| formula | case | functional | remark | result |
|---|---|---|---|---|
| O vacancy with added H and NH2 near the interface of SiO2 on Si(001) (model 2) | distance from interface 1 into the Si: 0.8 Å | HISS | one site in one model; a lower structure may be missing; the same calculation in HSE06 missed its lab check | trap energy ET − EV for the +2/0 transition, referenced to the Si valence band 0.38 eV |
| V_O+F near the interface of the HfO2/SiO2/Si(001) stack | a-SiO2, 0.1 Å from interface 1 = upper Si(001) surface in contact with SiO2 | DFT-HSE06 | one site in one model; this method missed its lab check | trap energy ET − EV for the +1/-1 transition, referenced to the Si valence band 0.90 eV |